Calculated properties

HgZnO2 [R3m]; PBEsol; lattice constant a 3.321 Å; lattice constant c 17.79 Å
ScGe$_2$InTe$_5$ [P3m1, No. 156]; rev-vdW-DF2; lattice constant a 4.138 Å; lattice constant c 17.69 Å
InSc$_3$Y$_3$N$_7$ [R3m, No. 160]; PBEsol; lattice constant a 3.310 Å; lattice constant c 56.08 Å
Zn$_2$Hg$_2$S$_3$Se [P3m1, No. 156]; PBE; lattice constant a 4.082 Å; lattice constant c 13.47 Å; density 6.040 g/cm³; mean distance to the nearest neighbour 2.469 Å; shortest distance between two atoms 2.339 Å